## BiSn8Ba3 (P3m1, No. 156)
MACE-MPA-0 (machine-learned potential) results
G_H: 9.12 GPa
Hill-averaged Young's modulus: 25.17 GPa
elastic stiffness coefficient c11: 49.33 GPa
elastic stiffness coefficient c12: 33.28 GPa
elastic stiffness coefficient c13: 27.87 GPa
elastic stiffness coefficient c33: 41.09 GPa

## In2CoFeTi4 (P-1, No. 2)
PET-OMat-S (machine-learned potential) results
G_H: 35.38 GPa
Hill-averaged Young's modulus: 94.66 GPa
highest zone-center phonon frequency of the computed cell: 286.9 1/cm
energy of mixing ΔE_mix (reference states: Ti2CoIn and Ti2FeIn, both in space group C2/m): 4.404 meV/atom
Poisson's ratio ν_H in the Hill approximation: 0.338
v_L (polycrystal): 4.683 km/s

## BiSrAsS6 (P312, No. 149)
PET-OMAD-S (machine-learned potential) results
G_H: 14.50 GPa
Hill-averaged Young's modulus: 39.23 GPa
highest zone-center phonon frequency of the computed cell: 314.8 1/cm
Poisson's ratio ν_H in the Hill approximation: 0.352
v_L (polycrystal): 3.922 km/s
aggregate shear-wave velocity V_S: 1.873 km/s

## Sc2CF2 MXene
GGA-PBEsol results
G_H: 42.93 GPa
Hill-averaged Young's modulus: 100.8 GPa
elastic stiffness coefficient c11: 254.9 GPa
elastic stiffness coefficient c12: 61.66 GPa
elastic stiffness coefficient c13: 22.61 GPa
elastic stiffness coefficient c33: 20.45 GPa

## GaTiZr2C (Cmcm, No. 63)
SevenNet-l3i5 (machine-learned potential) results
G_H: 47.44 GPa
Hill-averaged Young's modulus: 125.3 GPa
highest zone-center phonon frequency of the computed cell: 552.8 1/cm
energy of mixing ΔE_mix (reference states: Ti3GaC and Zr3GaC, both in space group Cmcm): 10.91 meV/atom
Poisson's ratio ν_H in the Hill approximation: 0.320
v_L (polycrystal): 5.408 km/s

## Sn4Se3S2 (Cm)
MACE-MPA-0 (machine-learned potential) results
G_H: 15.64 GPa
Hill-averaged Young's modulus: 41.59 GPa
highest zone-center phonon frequency of the computed cell: 184.3 1/cm
energy of mixing ΔE_mix (reference states: Sn4S5 and Sn4Se5, both in space group I4/m): 1.937 meV/atom
Poisson's ratio ν_H in the Hill approximation: 0.330
v_L (polycrystal): 3.398 km/s

## Ni5Cu2 (C2/m)
PET-OMat-S (machine-learned potential) results
G_H: 80.54 GPa
Hill-averaged Young's modulus: 211.6 GPa
highest zone-center phonon frequency of the computed cell: 274.2 1/cm
Poisson's ratio ν_H in the Hill approximation: 0.314
v_L (polycrystal): 5.721 km/s
aggregate shear-wave velocity V_S: 2.981 km/s

## Al6Pd4Nb3Hf3 (Amm2, No. 38)
PET-OMAD-S (machine-learned potential) results
G_H: 47.85 GPa
Hill-averaged Young's modulus: 129.2 GPa
highest zone-center phonon frequency of the computed cell: 321.3 1/cm
energy of mixing ΔE_mix (reference states: Hf3Pd2Al3 and Nb3Pd2Al3, both in space group P-62m): 12.13 meV/atom
Poisson's ratio ν_H in the Hill approximation: 0.350
v_L (polycrystal): 4.950 km/s

## InIr2Ti (P4/mmm, No. 123)
MACE-MPA-0 (machine-learned potential) results
G_H: 54.61 GPa
Hill-averaged Young's modulus: 149.3 GPa
elastic stiffness coefficient c11: 277.6 GPa
elastic stiffness coefficient c12: 127.4 GPa
elastic stiffness coefficient c13: 156.1 GPa
elastic stiffness coefficient c33: 244.2 GPa

## Re2STe3 (P-1, No. 2)
PET-OMAD-S+D3(BJ) (machine-learned potential) results
G_H: 41.00 GPa
Hill-averaged Young's modulus: 102.8 GPa
Poisson's ratio ν_H in the Hill approximation: 0.254

## GaZnAg2Sc4 (R-3m, No. 166)
MACE-MPA-0 (machine-learned potential) results
G_H: 33.18 GPa
Hill-averaged Young's modulus: 85.67 GPa
elastic stiffness coefficient c11: 125.3 GPa
elastic stiffness coefficient c12: 44.98 GPa
elastic stiffness coefficient c13: 33.79 GPa
elastic stiffness coefficient c33: 139.2 GPa

## In2CS (P-4m2, No. 115)
PBE0+SOC results
G_H: 41.18 GPa
Hill-averaged Young's modulus: 107.2 GPa
elastic stiffness coefficient c11: 169.0 GPa
elastic stiffness coefficient c12: 30.57 GPa
elastic stiffness coefficient c13: 68.98 GPa
elastic stiffness coefficient c33: 134.4 GPa

## RuPt8 (I4/mmm)
PET-OMAD-S (machine-learned potential) results
G_H: 78.64 GPa
Hill-averaged Young's modulus: 215.5 GPa
elastic stiffness coefficient c11: 388.3 GPa
elastic stiffness coefficient c12: 202.5 GPa
elastic stiffness coefficient c13: 238.9 GPa
elastic stiffness coefficient c33: 352.6 GPa

## PtAlCuTi2 (Amm2, No. 38)
PET-OMat-S (machine-learned potential) results
G_H: 34.40 GPa
Hill-averaged Young's modulus: 95.37 GPa
highest zone-center phonon frequency of the computed cell: 335.1 1/cm
Poisson's ratio ν_H in the Hill approximation: 0.386
v_L (polycrystal): 4.679 km/s
aggregate shear-wave velocity V_S: 2.015 km/s

## Cu3Pt4 (I4/mmm, No. 139)
MEAM (force field) results
G_H: 57.71 GPa
Hill-averaged Young's modulus: 157.6 GPa
elastic stiffness coefficient c11: 298.0 GPa
elastic stiffness coefficient c12: 168.6 GPa
elastic stiffness coefficient c13: 163.9 GPa
elastic stiffness coefficient c33: 207.8 GPa

## Cd6Se5Te (P31m, No. 157)
bond-order (force field) results
G_H: 15.09 GPa
Hill-averaged Young's modulus: 40.55 GPa
elastic stiffness coefficient c11: 64.09 GPa
elastic stiffness coefficient c12: 33.12 GPa
elastic stiffness coefficient c13: 30.49 GPa
elastic stiffness coefficient c33: 72.98 GPa